PBEsol predicts that LaThN2I [P21/m] (at 1 GPa) has a cell volume per atom of 24.4 Å^3/atom. HSE06+D3 predicts that ClF [P21/c] (at 6 GPa) has a cell volume per atom of 15.3 Å^3/atom.